Simulation summary

Crystal, Symmetry, Functional, Result
La2ScZrAs4, P2/m, r²SCAN, mean Bader charge (La) 1.59 e; mean Bader charge (Sc) 1.68 e; mean Bader charge (Zr) 1.78 e; mean Bader charge (As) -1.66 e
Ca2Pd3Au3, Pmmm, r²SCAN, mean Bader charge (Ca) 1.36 e; mean Bader charge (Pd) -0.37 e; mean Bader charge (Au) -0.54 e
Y7ScO12, C2/c, r²SCAN, mean Bader charge (Y) 2.21 e; mean Bader charge (Sc) 2.12 e; mean Bader charge (O) -1.46 e
Tl2Pd3PtS6, P-3m1, r²SCAN, mean Bader charge (Tl) 0.62 e; mean Bader charge (Pd) 0.32 e; mean Bader charge (Pt) 0.54 e; mean Bader charge (S) -0.46 e
Cs2PtPo2, Immm, r²SCAN+rVV10, mean Bader charge (Cs) 0.73 e; mean Bader charge (Pt) -0.61 e; mean Bader charge (Po) -0.42 e
AgZn4Al7, P-3m1, r²SCAN, mean Bader charge (Ag) -0.65 e; mean Bader charge (Zn) -0.46 e; mean Bader charge (Al) 0.36 e
ordered KZnSb0.5As0.5, P-6m2, r²SCAN+rVV10, mean Bader charge (K) 0.77 e; mean Bader charge (Zn) 0.25 e; mean Bader charge (Sb) -0.90 e; mean Bader charge (As) -1.14 e
C15H10ClNO2, P-1, r²SCAN+rVV10, mean Bader charge (C) 0.21 e; mean Bader charge (H) 0.08 e; mean Bader charge (O) -1.18 e; mean Bader charge (N) -1.31 e; mean Bader charge (Cl) -0.24 e
LaIrPtAl2, P4/nmm, r²SCAN, mean Bader charge (La) 1.63 e; mean Bader charge (Ir) -2.18 e; mean Bader charge (Pt) -3.17 e; mean Bader charge (Al) 1.86 e
Y4InC2S, P-6m2, r²SCAN, mean Bader charge (Y) 1.80 e; mean Bader charge (In) -1.11 e; mean Bader charge (C) -2.31 e; mean Bader charge (S) -1.46 e
EuCuBi, P6_3/mmc, r²SCAN+rVV10, mean Bader charge (Eu) 1.31 e; mean Bader charge (Cu) -0.28 e; mean Bader charge (Bi) -1.03 e
Ba3Pd3Au2, Cmcm, r²SCAN, mean Bader charge (Ba) 1.30 e; mean Bader charge (Pd) -0.75 e; mean Bader charge (Au) -0.82 e